Formula, Space group, Functional, Result
Pt₂PdCr, P4/mmm, r2SCAN, states at Fermi level with spin-orbit coupling 0.63 per eV per atom
In₄AuPdEu₂, Amm2, r2SCAN, states at Fermi level with spin-orbit coupling 0.84 per eV per atom
Pt₂PdIr, P4/mmm, r2SCAN, states at Fermi level with spin-orbit coupling 1.63 per eV per atom
Au₆Cu₅Mg, Immm, r2SCAN, states at Fermi level with spin-orbit coupling 0.29 per eV per atom
ThCo2SiC, Cmcm, r2SCAN, states at Fermi level with spin-orbit coupling 0.54 per eV per atom
Nb4AuGaC2, P-6m2, r2SCAN, states at Fermi level with spin-orbit coupling 0.36 per eV per atom
Sc₄GaC₂Bi, P6̄m2, r2SCAN, states at Fermi level with spin-orbit coupling 0.27 per eV per atom
IrNiTiMg, F4̄3m, r2SCAN, states at Fermi level with spin-orbit coupling 0.62 per eV per atom; cohesive energy with spin-orbit coupling 4.89 eV/atom
InIr₂Sc, P4/mmm, r2SCAN, states at Fermi level with spin-orbit coupling 0.19 per eV per atom
AlZn₃Pt₄, I4/mmm, r2SCAN, states at Fermi level with spin-orbit coupling 0.19 per eV per atom; cohesive energy with spin-orbit coupling 4.30 eV/atom
InAgPoSe, I2₁2₁2₁, r2SCAN+rVV10, states at Fermi level with spin-orbit coupling 0.002 per eV per atom
In₃AgPt₂La₃, P6̄2m, r2SCAN, states at Fermi level with spin-orbit coupling 0.47 per eV per atom
PtHf₂P, P2₁/m, r2SCAN, states at Fermi level with spin-orbit coupling 0.33 per eV per atom; cohesive energy with spin-orbit coupling 6.37 eV/atom
InPtSc, Pnma, r2SCAN, states at Fermi level with spin-orbit coupling 0.46 per eV per atom
BiZr₂Sc, Cmcm, r2SCAN, states at Fermi level with spin-orbit coupling 0.92 per eV per atom
IrRhBa₂N₂, Pmmm, r2SCAN, states at Fermi level with spin-orbit coupling 0.37 per eV per atom
LiMg2Ir, Fm-3m, r2SCAN, states at Fermi level with spin-orbit coupling 0.33 per eV per atom; cohesive energy with spin-orbit coupling 3.18 eV/atom
TaSe₃, P2₁/m, r2SCAN+rVV10, states at Fermi level with spin-orbit coupling 0.24 per eV per atom
Ga₂AuCuY, P4/nmm, r2SCAN, states at Fermi level with spin-orbit coupling 0.43 per eV per atom
Ni₅U, F4̄3m, r2SCAN, states at Fermi level with spin-orbit coupling 0.70 per eV per atom
PuCa₅Te₆, C2/m, r2SCAN+rVV10, states at Fermi level with spin-orbit coupling 0.45 per eV per atom
Nb₄C₂SbAs, P6̄m2, r2SCAN, states at Fermi level with spin-orbit coupling 0.46 per eV per atom
NdPtSn, Pnma, r2SCAN, states at Fermi level with spin-orbit coupling 0.53 per eV per atom
Te₃Se, C2/m, r2SCAN+rVV10, states at Fermi level with spin-orbit coupling 0.50 per eV per atom
Sn₄CuPtLa₂, Amm2, r2SCAN, states at Fermi level with spin-orbit coupling 0.30 per eV per atom
Au₂Ta₃, I4/mmm, r2SCAN, states at Fermi level with spin-orbit coupling 0.65 per eV per atom
CuHf₂B₂, Cmmm, r2SCAN, states at Fermi level with spin-orbit coupling 0.35 per eV per atom; cohesive energy with spin-orbit coupling 6.34 eV/atom
Zr4IrAg, P4/mmm, r2SCAN, states at Fermi level with spin-orbit coupling 0.62 per eV per atom
LaAm5N6, C2/m, r2SCAN, states at Fermi level with spin-orbit coupling 1.07 per eV per atom
ZnSnAs2, R3m, r2SCAN+rVV10, states at Fermi level with spin-orbit coupling 0.017 per eV per atom
Au₂MgSr₆, Immm, r2SCAN, states at Fermi level with spin-orbit coupling 0.81 per eV per atom
SnRuY, P6̄2m, r2SCAN, states at Fermi level with spin-orbit coupling 0.66 per eV per atom